Calculated properties

r2SCAN meta-GGA run on trigonal BaMgCu₂P₂ (P3̄m1) finished: atomic volume = 18.7 Å³/atom
MACE-MPA-0 (machine-learned potential) run on MgZnPb2As4 (I-4) finished: wavenumber of the lowest-lying optical phonon at the Brillouin zone centre (negative if imaginary) = 47.04 cm-1
vdW-DF-cx run on Ru finished: DOS near EF (about ±0.2 eV) = 0.818 states/eV per atom, mean Fermi speed = 6.435 10⁵ m/s
MS-PBEl run on antiperovskite La₃InO (Pm3̄m), at 1.5 GPa finished: DOS near EF (about ±0.2 eV) = 0.566 states/eV per atom